Simulation summary

ordered Cs0.75Rb0.25Au (Im-3m, #229) | PET-MAD-S 1.6 (machine-learned potential) | transverse speed of sound in a polycrystal 1.056 km/s | elastic Debye temperature 104.1 K
ordered Ta0.25Nb0.75N (Imm2, #44), neutral vacancy on the niobium sublattice (site 1 of 2), periodic cell with 32 atoms | PBEsol | density of states within about 0.4 eV of the Fermi level 0.278 states/eV per atom
GeP3 (R-3m, #166), (10-11) surface, 5.1 Å thick | PET-MAD-S 1.6 (machine-learned potential) | surface energy 0.4 J/m²
MoRuNi (C2/m, #12), (0 0 1) surface, 12.0 Å thick | WC | computed band gap 0.0 eV
InAl2GaO6 (R3) | PBEsol+D3(BJ) (remark: doubtful: it includes the strain energy of another functional's geometry) | energy of mixing from InAl3O6 and InGa3O6 in the R3 structure 15.53 meV/atom
In2AlAs2Sb (P3m1, #156), germanium replacing aluminum, sublattice concentration 1/4 | PBEsol | substitution energy 1.1 eV
Sc2In3AlN6 (C2/m) | r2SCAN | volume 12 Å³ per atom
AlBNP (P3m1, #156), (11-20) surface, 9.5 Å thick | rev-vdW-DF2 | computed band gap 1.7 eV